Calculated properties

r2SCAN run on Pr3InO (Pm-3m, cubic) finished: bulk modulus = 77 GPa
r2SCAN run on Sr4AuZn3 (Pmm2, orthorhombic) finished: bulk modulus = 29 GPa
r2SCAN run on Li3Cd3Sn (P6_3/m, hexagonal) finished: bulk modulus = 40 GPa
r2SCAN run on Th2Ir5B4 (Fmmm, orthorhombic) finished: bulk modulus = 241 GPa
r²SCAN+rVV10 run on Ba6CeO8 (Fm-3m) finished: bulk modulus = 77 GPa
r2SCAN run on olivine-type NaSmGeO4 finished: bulk modulus = 90 GPa
r²SCAN+rVV10 run on Cd(SeH)Br (P63mc) finished: bulk modulus = 24 GPa
r2SCAN run on TaReSi (P-62m, hexagonal) finished: bulk modulus = 276 GPa
r2SCAN run on Cu3PSe4 (copper selenophosphate) (Pmn2_1, orthorhombic) finished: bulk modulus = 72 GPa
r²SCAN+rVV10 run on La3AlTe6 (Cmc2_1, orthorhombic) finished: bulk modulus = 40 GPa
r²SCAN+U run on Ni5O6 (C2/m, monoclinic) finished: bulk modulus = 165 GPa
r²SCAN+rVV10 run on AgAsS (Pnma) finished: bulk modulus = 57 GPa
r2SCAN run on La2Zn12Al5 (R-3m) finished: bulk modulus = 84 GPa
r2SCAN run on Pd5AlP (P4/mmm, tetragonal) finished: bulk modulus = 185 GPa
r2SCAN run on Ca7Ru16SiO48 (Cm) finished: bulk modulus = 104 GPa
r2SCAN run on Ti2Rh3Cu (P-3m1) finished: bulk modulus = 214 GPa